Simulation summary

formula; symmetry; system; functional; remark; result
near-interfacial H_i defect in an a-Al2O3/a-InGa3Zn2O8 stack; -; on the a-InGa3Zn2O8 side, 5.5 Å from interface 2, bonds: 1 O at charge +1, 2 Ga at charge -1; HSE06 hybrid DFT; "one site in one model; this method missed its lab check"; effective correlation energy U (charge 0) -4.13 eV
Ga1 In1 O4 Zn1; P2/m, #10; zinc on the gallium site (Zn_{Ga}), Ga and Zn ordered in rows, charge -1, atom: O with 1 Ga at 1.86 Å and 3 Zn at 1.95 to 2.21 Å, 2.0 Å from the defect; r2SCAN ΔSCF; such values missed their lab check; "core-level O 1s binding-energy shift (relative to the same site in the perfect crystal) -0.78 eV; core-level O 1s binding-energy shift (relative to the mean over O's sites in the perfect crystal) -0.52 eV; initial-state part of the O 1s shift (relative to the same site in the perfect crystal) -0.74 eV; final-state (screening) part of the O 1s shift (relative to the same site in the perfect crystal) -0.04 eV"
Co(0001), with a full layer of H in fcc hollows versus amorphous SiO2 with 4.1 OH per nm²; -; "initial uptake of HfCl4 after the inhibitor (dimethylamino)trimethylsilane (100 Pa; a full layer wherever it stays), gas-phase precursor at a pressure of 10 Pa"; transition-state theory on r2SCAN+rVV10 (no better than guessing on published processes); "this method missed its lab check on sticking probabilities; first steps on ideal surfaces, not a film's selectivity; one patch of a glass that a learned potential made; the limits are for a further step that takes 1 s or no time; the slab has a lower form; this approach missed its lab check on selectivity; uptake on H-covered Co may be too high; uptake on SiO2 may be too high"; "lower limit of log10 of the uptake rate on H-covered Co over that on SiO2 (150 °C) -5.6; lower limit of log10 of the uptake rate on H-covered Co over that on SiO2 (250 °C) -6.8; upper limit of log10 of the uptake rate on H-covered Co over that on SiO2 (150 °C) 5.5; upper limit of log10 of the uptake rate on H-covered Co over that on SiO2 (250 °C) 4.5"
organosilicate glass (SiCOH) with two methyl groups to three Si (modelled as Si27C18O45H54); -; reaction Si-O + HBr → Si-Br + H-O of one molecule with one Si-O bond, at one 1.65 Å bond picked for a low transition state, with the attacked Si bonded to 3 O and 1 C, and the leaving O to 2 Si at an angle of 127° to the bond; PBE0-D3(BJ) on r2SCAN+rVV10 geometries; "not checked against measurements; the glass is a bond-switching model"; energy of the molecule beside the bond before it reacts (relative to the free gas and the empty glass) -0.14 eV
third transition state in the aqueous cleavage of the Si-Si bond of SiH(GeH3)(SiH3)-SiH3 (a cluster model of SiGe) by F⁻; -; "3 further explicit waters, etchant at 1 mol/L, associative path; at this point: Si-O forms and H transfer"; B3LYP-D4/C-PCM; -; "Si-Si distance (bond to the leaving group) 4.571 Å; magnitude of the imaginary frequency 859 cm-1; Si-O distance (forming bond) 2.154 Å; angle between the forming bond and the bond to the leaving group 36 degrees"
densified form of amorphous SiO2; -; one Ar atom; transition-state theory on r2SCAN on r2SCAN+rVV10 geometries; "not checked against measurements; the glass is a bond-switching model; uncertain by an order of magnitude or more; a real film may be far more permeable"; "log10 of the permeability in mol/(m s Pa) (dilute gas, 25 °C, median over 5 cells) -56.6; log10 of the permeability in mol/(m s Pa) (dilute gas, 200 °C, median over 5 cells) -41.0; log10 of the permeability in mol/(m s Pa) (dilute gas, 400 °C, median over 5 cells) -33.1; log10 of the permeability in mol/(m s Pa) (dilute gas, 900 °C, median over 5 cells) -25.0"
unsupported (100) thin film of I41/amd anatase TiO2 with a thickness of 8 metal-atom layers; -; 2×1 cell, with 4 × (O replaced by 2 F) on each face per 72 Å² cell; r2SCAN+rVV10; not checked against measurements; "spacing between cation layers 1 and 2 (counted from the surface, mean of both faces) 2.053 Å; spacing between cation layers 2 and 3 (counted from the surface, mean of both faces) 1.777 Å; spacing between cation layers 3 and 4 (counted from the surface, mean of both faces) 1.978 Å; spacing between cation layers 4 and 5 (counted from the surface, mean of both faces) 1.807 Å"
pristine Ru(0001) compared with an amorphous Si3N4 surface carrying 4.3 NH2 and 4.3 NH groups per nm²; -; "initial uptake of bis(ethylcyclopentadienyl)ruthenium after the inhibitor benzotriazole (100 Pa; a layer with a one-molecule gap in each cell wherever it stays), gas-phase precursor at a pressure of 10 Pa"; transition-state theory on optB88-vdW//r2SCAN+rVV10 (no better than guessing on published processes); "r2SCAN+rVV10 missed its lab check on sticking probabilities; first steps on ideal surfaces, not a film's selectivity; one patch of a glass that a learned potential made; the limits are for a further step that takes 1 s or no time; the slab has a lower form; this approach missed its lab check on selectivity; uptake on Ru(0001) may be too high"; "lower limit of log10 of the uptake rate on Ru(0001) over that on Si3N4 (150 °C) 0.0; upper limit of log10 of the uptake rate on Ru(0001) over that on Si3N4 (150 °C) 22.7"
an O vacancy near the interface of SiO2 on Si0.75Ge0.25(001) strained to Si; -; 3.0 Å into the amorphous SiO2 from interface 2, at a site bonded to 2 Si; TASK; "one site in one model; shallow levels aren't counted"; stable charge across the gap of Si0.75Ge0.25 0.00 e
the aqueous cleavage of the Si-O bond of Si(OSiH3)2(OH)-OSiH3 (a cluster model of SiO2) by water (helped by H2PO4⁻); -; 3 further explicit waters, etchant at 1 mol/L, associative path; r2SCAN-D4/SMD//B3LYP-D4; "this method missed its lab check; the change with temperature is unreliable"; "log10 of the Eyring rate per bond in s⁻¹ (80 °C, 1 mol/L of etchant) 2.5; log10 of the Eyring rate per bond in s⁻¹ (160 °C, 1 mol/L of etchant) 2.4"
hydroxylated monoclinic ZrO2(-111) surface (4.5 bridging OH/nm²); -; "C atom (in C3H5O2; bonded to 3 H and C) of reacted EtCOOH (split into C3H5O2 (on Zr) and H (on O)), 0.75 nm⁻² coverage"; r2SCAN ΔSCF on r2SCAN+rVV10 geometries; "not checked against measurements; other products may be lower"; "core-level C 1s binding-energy shift (relative to C bonded to 3 H and C in gaseous EtCOOH) -1.38 eV; initial-state part of the C 1s shift (relative to C bonded to 3 H and C in gaseous EtCOOH) -0.19 eV; final-state (screening) part of the C 1s shift (relative to C bonded to 3 H and C in gaseous EtCOOH) -1.19 eV"
m-HfO2; -; cobalt incorporated on the hafnium sublattice (Co_{Hf}), spin magnetic moments of 4 and 3 μB in charge states -1 and -2, respectively; r2SCAN meta-GGA; such values missed their lab check; "relaxation energy (charge -1, from the geometry of charge -2) 0.80 eV; Huang Rhys factor (charge -1, from the geometry of charge -2) 17; effective phonon energy (charge -1, along the -1/-2 configuration coordinate) 39 meV; relaxation energy (charge -2, from the geometry of charge -1) 0.86 eV; Huang Rhys factor (charge -2, from the geometry of charge -1) 18; effective phonon energy (charge -2, along the -1/-2 configuration coordinate) 39 meV"
amorphous In-Ga-Zn oxide (In:Ga:Zn = 1:1:4); -; "Zn atom (neighbours O at 1.89, 1.90 and 1.95 Å; nearest metal Zn at 3.11 Å; 2.48 Å from the defect) at an O vacancy (charge +2; the missing O was bonded to 1 In and 3 Zn; nearest metals In at 1.6 Å, Zn at 2.5 Å, Zn at 2.5 Å, Zn at 2.7 Å and Ga at 3.0 Å)"; LAK on r2SCAN geometries; "such values missed their lab check; a learned potential made the glass"; "quadrupole coupling C_Q of ⁶⁷Zn 50.7 MHz; field-gradient asymmetry η 0.15"
Cl transfer to the surface (SiH2Cl2* → SiH2Cl* + Cl*) on the Si-terminated C54-TiSi2(111) slab with a preadsorbed Si adlayer of 8.8 atoms nm⁻²; -; slab area 1.36 × 10⁻¹⁴ cm² per cell; harmonic transition-state theory on RPBE//rev-vdW-DF2; the reactant is unbound in this method, so this means little; "log10 of the forward rate constant in s⁻¹ (200 °C) 1.7; log10 of the forward rate constant in s⁻¹ (300 °C) 3.5; log10 of the forward rate constant in s⁻¹ (400 °C) 4.7"
an O vacancy holding one H in amorphous In-Ga oxide (In:Ga = 1:2); -; mean over sites; DD-PBE0 + transition-state theory with r2SCAN prefactors; "a learned potential made the glass; not checked against measurements"; "log10 of the lowest-barrier hop's rate per second (charge +1, H moves among the metals, at 100 °C) -6.0; log10 of the lowest-barrier hop's rate per second (charge +1, H moves among the metals, at 250 °C) -0.5; log10 of the lowest-barrier hop's rate per second (charge +1, H moves among the metals, at 400 °C) 2.5"
dissociation of adsorbed Ti(NH2)I into adsorbed Ti(NH)I and H on the N/Ti-terminated TiN(100) surface; -; -; RPBE//rev-vdW-DF2; the barrier may be too low, as DFT didn't follow the whole path; activation barrier from the adsorbed reactant 0.82 eV
decomposition of surface-bound CH2CHCHCH2 to surface-bound CH2CHCHCH and hydrogen adatom on Ru(10-11); -; -; optB88-vdW//rev-vdW-DF2; not checked against measurements; reaction energy (each species adsorbed separately) -0.28 eV
gas-phase cleavage of the parent ion ZrOF2⁺ into the fragment ion ZrOF⁺ and atomic F; -; -; ωB97M-V//ωB97X-D3(BJ); not checked against measurements; dissociation energy at 0 K 3.21 eV
La1 Te2; Pma2, #28; structure optimized with r2SCAN, axes chosen so that c > a > b; LAK + Boltzmann transport with a constant mean free path; "not checked against measurements; without dispersion, so weakly bound layers or chains may lie too far apart; its Fermi surface is small, so slight doping could change this greatly"; "transverse orbital magnetoresistance Δρ/ρ (averaged over three axes, with field times mean free path at 100 T nm) 8.3 %; transverse orbital magnetoresistance Δρ/ρ (averaged over three axes, with field times mean free path at 1000 T nm) 210 %; longitudinal orbital magnetoresistance Δρ/ρ (averaged over three axes, with field times mean free path at 100 T nm) 0.24 %; longitudinal orbital magnetoresistance Δρ/ρ (averaged over three axes, with field times mean free path at 1000 T nm) 2.5 %"
α-Al2O3; R-3c; Se on O's site, neutral; HSE06 (partly with r2SCAN force constants) + T-matrix; not checked against measurements; resonant phonon-scattering frequency 4.0 THz
the gas-phase dissociative ionization e⁻ + SnMe3(OCH2CF3) → SnMe3 + OCH2CF3⁺ (rearranged) + 2 e⁻; -; -; B2GP-PLYP-D3(BJ)//ωB97X-D3(BJ); not checked against measurements; thermochemical threshold energy at 0 K 11.60 eV
B1 N1; F-43m, #216; Cu interstitial at the (111) coherent twin boundary, rotation-type twin, total supercell charge +1; r2SCAN meta-GGA; not checked against measurements; segregation energy (on the lowest site in the fault, negative if bound, from the side of the polar fault on which the guest's energy is lower) -0.622 eV
third intermediate in the aqueous cleavage of the Si-N bond of Si(OSiH3)2(NH2)-NHSiH3 (a cluster model of silicon oxynitride) by HF with H3O⁺; -; "3 further explicit waters, etchant at 1 mol/L, its parts already together, associative path; at this point: adduct"; ωB97M-V/SMD//B3LYP-D4; -; "Si-N Wiberg bond order (bond to the leaving group) 0.47; intrinsic atomic orbital charge on the central Si 1.82 e; intrinsic atomic orbital charge on the leaving N -0.92 e; Si-F Wiberg bond order (new bond) 0.51"
gaseous N(OH); -; name: hydroxonitrogen; binary-encounter-Bethe (BEB) theory on Hartree-Fock orbitals with an ωB97M-V threshold; not checked against measurements; "peak total electron-impact ionization cross section 3.30 Å²; electron energy at the peak of the ionization cross section 98 eV"